With r2SCAN meta-GGA, we obtain for Sr3HgIn (#63) a field gradient Vzz (In) of 2.42 ×10²¹ V/m², a field gradient's asymmetry (In) of 0.24, a quadrupole coupling size (In) of 45.2 MHz and a highest NQR line (In) of 7.50 MHz.

With r2SCAN meta-GGA, we obtain for SnGe2S6 (#15) a r2SCAN gap without the coupling of 2.15 eV.

With r2SCAN meta-GGA, we obtain for Y6SiSe3S2 (#12) an elastic constant (C11) of 148 GPa, an elastic constant (C12) of 42.3 GPa, an elastic constant (C13) of 57.9 GPa, an elastic constant (C22) of 147 GPa, an elastic constant (C23) of 58.4 GPa and an elastic constant (C33) of 131 GPa.

With r2SCAN+rVV10, we obtain for GaCrTe3 (#62) a magnetisation of 0.24 T.